crystal & symmetry & case & theory & remark & m_e* [m_e] & experimental value \\
\hline
Na₂SnMoO₆ & R3̄, no. 148 & - & PBE & - & 0.72 & - \\
InAl₅P₆ & Cm, no. 8 & - & rSCAN & doubtful & 0.35 & - \\
In₃AlO₆ & R3, no. 146 & - & revPBE & - & 0.20 & - \\
antifluorite sodium selenide & Fm3̄m, no. 225 & - & PBEsol & - & 0.23 & - \\
anatase-type zirconia & I4₁/amd, no. 141 & - & SCAN & - & 0.64 & - \\
LaHfNO₂ & I2₁2₁2₁, no. 24 & - & r2SCAN & - & 0.67 & - \\
ScAlN2 & C2/m & - & LDA & - & 0.33 & - \\
Ga₅InN₆ & P3m1, no. 156 & (0001) plane strained biaxially by +1%, remaining dimensions unchanged & r2SCAN+rVV10 & - & 0.15 & - \\
lead pyrophosphate & P2₁/c, no. 14 & - & GLLB-SC & - & 0.88 & - \\
ZnSnO₂ & P4mm, no. 99 & - & r2SCAN+rVV10 & - & 0.52 & - \\
TiZrO₄ & R3̄m, no. 166 & at 10 GPa & PBEsol & - & 1.41 & - \\
Ca₂ZrSnO₆ & Pmm2, no. 25 & - & WC & - & 0.40 & - \\
Cd₃ZnS₄ & Pm, no. 6 & - & GLLB-SC & - & 0.18 & - \\
Si₄N₄SO & Cm, no. 8 & - & PBE & - & 0.79 & - \\
gallium phosphide & - & at 3 GPa & PBEsol & - & 0.31 & GaP (zincblende, F-43m) at ambient pressure: electron mass = 0.34 m_e \\
33R-silicon carbide & - & -0.5% axial strain in the [11̄00] direction & PBE & doubtful: the k-points may have missed a band edge, or a crossing of bands & 0.50 & unstrained SiC (α, P63mc): electron mass = 0.62 m_e (weighted average over directions) \\